First-principles data

DFT (PBEsol) predicts that Ti3TaIn2 in P4/mmm (at 10 GPa) (remark: without LO-TO splitting) has an ω_max(Γ) of 274 cm^-1. MACE-MPA-0 (machine-learned potential) gives SnSc2SiO7 in #8 a frequency of the lowest Γ-point optical mode (negative values denote imaginary frequencies) of 61.58 cm^-1. DFT (r2SCAN) gives Fe8Co in #139 a DOS within ~0.2 eV of E_F of 1.562 states/eV per atom. DFT (PBEsol) gives CoTaGe in #129 (+0.75% uniaxial strain along [001]) a volume per atom of 14 A^3/atom. SCAN+rVV10 gives Sn2Cu2Ni3Co in #69 (at 6 GPa) a volume per atom of 12 A^3/atom. DFT (r2SCAN) predicts that TiSc2CaO6 in #146 has a static ε_r of 21. DFT (PBEsol) predicts that CoCaF6 in #166 (remark: doubtful: the cell is unstable against strain in DFT) has a second-order elastic constant C11 of 49.85 GPa, a second-order elastic constant C12 of 74.30 GPa, a second-order elastic constant C13 of 57.81 GPa, a second-order elastic constant C33 of 163.8 GPa and a second-order elastic constant C44 of 23.45 GPa. hybrid DFT (HSE06) predicts that Au3Ru in #65 (on the lattice of RuRh3) has a DOS within ~0.2 eV of E_F of 0.482 states/eV per atom and a mean Fermi speed of 5.073 10⁵ m/s. DFT (LDA) gives Cu2SrSe2 in #164 (remark: without LO-TO splitting) an ω_max(Γ) of 197 cm^-1. DFT (r2SCAN) predicts that ordered In0.2Al0.8N in #119 has a formation energy from the elements of -1.3 eV atom⁻¹. DFT (LDA) predicts that NiIn2 in Fm-3m has a calculated E_g of 0.0 eV. HISS gives ε-Ti2N in P42/mnm a DOS within ~0.4 eV of E_F of 0.330 states/eV per atom and a highest Γ-point phonon frequency of the simulation cell of 667.9 cm^-1. DFT (LDA) gives Pb2Rb2S3 in #12 a transverse wave speed c_T in a polycrystalline solid of 1.423 km s⁻¹ and an elastic-constant Debye temperature T_D of 151.5 K. hybrid DFT (HSE06) gives NbTa2C3 in #38 a volume per atom of 11 A^3/atom. DFT (PBEsol) predicts that ordered BeS0.5Se0.5 in #115 (remark: without LO-TO splitting) has an ω_max(Γ) of 633 cm^-1. DFT (LDA) gives MgGeS3 in R-3 a conduction-band effective mass of 0.45 m0.